First-principles data

Zn11La (210) surface (I41/amd, tetragonal) / the study of adsorption in HSE06+D4 (starting from r2SCAN's structures) / COOH adsorption energy (HSE06+D4): -1.66 eV / HSE06-D4 relative adsorption energy ΔΔE_ads(COOH − HCOO): 1.06 eV / HCOO adsorption energy (HSE06+D4): -2.72 eV
C15 LaNi2 (Fd-3m), (100) surface / the study of adsorption in HSE06+D4 (starting from r2SCAN's structures) / COOH adsorption energy (HSE06+D4): -2.92 eV / HSE06-D4 relative adsorption energy ΔΔE_ads(COOH − HCOO): 0.66 eV / HCOO adsorption energy (HSE06+D4): -3.58 eV
ThAuAl2 (Cmcm), (010) surface / the study of adsorption in HSE06+D4 (starting from r2SCAN's structures) / COOH adsorption energy (HSE06+D4): -1.69 eV / HCOO adsorption energy (HSE06+D4): -3.16 eV / HSE06-D4 relative adsorption energy ΔΔE_ads(COOH − HCOO): 1.47 eV
LiCu3 (Cmmm), (021) surface / the study of adsorption in HSE06+D4 (starting from r2SCAN's structures) / COOH adsorption energy (HSE06+D4): -1.61 eV / HCOO adsorption energy (HSE06+D4): -2.47 eV / HSE06-D4 relative adsorption energy ΔΔE_ads(COOH − HCOO): 0.862 eV
InCu6Ge (001) surface (Pmm2, orthorhombic) / the study of adsorption in HSE06+D4 (starting from r2SCAN's structures) (remark: on one of two sides that nearly tie) / COOH adsorption energy (HSE06+D4): -0.66 eV / HSE06-D4 relative adsorption energy ΔΔE_ads(COOH − HCOO): 0.75 eV / HCOO adsorption energy (HSE06+D4): -1.41 eV
Sn3AgBa3 (20-1) surface (C2/m, monoclinic) / the study of adsorption in HSE06+D4 (starting from r2SCAN+rVV10's structures) / COOH adsorption energy (HSE06+D4): -1.55 eV / HSE06-D4 relative adsorption energy ΔΔE_ads(COOH − HCOO): 1.18 eV / HCOO adsorption energy (HSE06+D4): -2.72 eV
NiLa3 (010) surface (Pnma, orthorhombic) / the study of adsorption in HSE06+D4 (starting from r2SCAN's structures) / COOH adsorption energy (HSE06+D4): -3.07 eV / HSE06-D4 relative adsorption energy ΔΔE_ads(COOH − HCOO): 1.99 eV / HCOO adsorption energy (HSE06+D4): -5.06 eV
Ni7Zn6Ge2 (Fd-3m), (110) surface / the study of adsorption in HSE06+D4 (starting from r2SCAN's structures) / COOH adsorption energy (HSE06+D4): -1.65 eV / HSE06-D4 relative adsorption energy ΔΔE_ads(COOH − HCOO): 0.43 eV / HCOO adsorption energy (HSE06+D4): -2.08 eV